Simulation summary

| Formula | Space group | System | Method | Remark | Result |
|---|---|---|---|---|---|
| ScTiIr | Pnma | - | LDA | - | density of states within about 0.4 eV of the Fermi level 0.962 states/eV per atom |
| Hf₃Zr₆N | Cmc2₁ | (010) facet, 8.4 Å film | HSE06 | - | density of states within about 0.2 eV of the Fermi level 0.667 states/eV per atom |
| V₁₂As₃P | Fm3̄ | - | mBEEF | - | calculated band gap 0.00 eV |
| Cr₂WMoN₄ | P6̄m2 | - | r2SCAN | - | bulk modulus 364 GPa |
| La2CeSn3Bi6 | C2/m | - | r2SCAN | - | volume 29.8 Å³ per atom |
| LaScNi₄ | F4̄3m | neutral lanthanum monovacancy (VLa), 24-atom cell | LDA | - | density of states within about 0.4 eV of the Fermi level 0.849 states/eV per atom |
| Ir₄Al | - | (100) slab, about 9 Å thick ({310} on the underlying cubic axes), with Co for the outermost Ir | HSE06 | - | density of states within about 0.2 eV of the Fermi level 0.438 states/eV per atom; spin polarisation near the Fermi level -0.38 %; largest spin moment on one atom 2.244 μB |
| BaLaSi₂ | P2₁/m | hafnium on the barium site (HfBa), 1 in 8 | LDA | doubtful: it includes the strain energy of another functional's geometry | substitution energy 1.60 eV |